Simulation summary

* baddeleyite-type HfO2, O vacancy next to a La dopant on a Hf site, charge +2, spin 1/2, on the O site with 3 Hf at a mean 2.08 Å, about C1 symmetry, nucleus: Hf with 7 O at 2.04 to 2.21 Å, 2.19 Å from the atom with the most spin: r2SCAN on HSE06 geometries (remark: the isotropic part lacks core polarization) ¹⁷⁷Hf isotropic hyperfine parameter a_iso -14.1 MHz, ¹⁷⁷Hf dipolar HFC A_dip (A∥ = A_iso + 2A_dip) -0.68 MHz